Calculated properties

With r²SCAN, we obtain for an O atom (bonded to 1 Ga and 2 Zn; 1.70 Å from the defect) at an O vacancy holding two H (charge +2; as one H on metal and a hydroxyl; the missing O was bonded to 2 In and 1 Zn; nearest metals In at 2.1 Å, In at 2.1 Å, Zn at 2.6 Å, Zn at 3.6 Å and Zn at 3.6 Å) in low-density amorphous structure of InGaZnO4 at 5.53 grams per cubic centimetre (remark: not checked against measurements; a learned potential made the glass; without the cell's charged background, about 0.2 eV higher per unit of positive charge; with the core hole its sign may differ) an initial-state O 1s core-level binding energy shift relative to the O average in the defect-free film of 0.77 eV and an O 1s binding energy shift without final-state effects, relative to the same atom in the absence of the defect of 0.79 eV.